DFT results

Calculations on ordered RhGa0.5Al0.5 [Pmma] with r2SCAN yield a ΔEf of -0.95 eV/atom.